K2AlF6, (10-10) film, about 10 Å thick (on the ordered crystal's own axes), with Cs for the outermost K | WC (remark: doubtful) | work function Φ 6.43 eV
La12InSn3 (P4/mmm), Al substituting for Sn (site 1 of 2), 1 in 6 | PET-MAD-S 1.6 (machine-learned potential) | substitution energy 1.18 eV
monoclinic Lu2 O7 Zr2(110) surface (C2/m), 5.4 Å thick | DFT (r2SCAN) | electron affinity (EA) 2.95 eV
hexagonal Ga1 Ru1 Sc1 (P-62m), neutral Ru-on-Ga antisite defect (next to 3 Ru and 6 Sc), calculated in a cell of 27 atoms | rMS-RPBEl | near-Fermi-level density of states (DOS, window half-width ≈ 0.4 eV) 0.566 states/eV per atom
TlPb5Sn2S4Se4 (P1), middle pair | hybrid DFT (HSE06) | theoretical maximum gap around the Fermi energy 0.662 eV | theoretical HOMO-LUMO gap 0.662 eV
ZnGa2SSe3 (P1) | TASK | theoretical maximum gap around the Fermi energy 3.052 eV | theoretical HOMO-LUMO gap 3.052 eV
hexagonal plutonium trichloride (PuCl3) (P6_3/m), (0001) surface plane, 8.3 Å thick | DFT (PBEsol) (remark: doubtful) | work function Φ 5.39 eV
Sr (Im-3m), (111) surface, 10.8 Å film | DFT (r2SCAN) | average nearest-neighbor distance 4.035 Å | film thickness t from the outermost nuclear positions 9.628 Å | shortest interatomic distance 4.013 Å
trigonal Br1 Rh1 Te1 (P3m1) | r2SCAN+D3(BJ) | lattice constant a 3.738 Å | c 6.223 Å | mass density 6.845 g cm⁻³ | average nearest-neighbor distance 2.601 Å | average interlayer distance d 6.223 Å
tetragonal Nb1 Rh1 Ta1 Ti1(110) surface (P4mm), 9.0 Å thick | PET-OMat-S (machine-learned potential) | surface energy γ 2.03 J/m2
tetragonal Pb1 Se2 Sr1(110) surface (P4/mmm), 15.4 Å thick | HISS+SOC | theoretical band-gap energy 0.65 eV
rhombohedral Mg1 O8 Pt3 (R-3m) | rVV10 | enthalpy of formation -0.92 eV atom⁻¹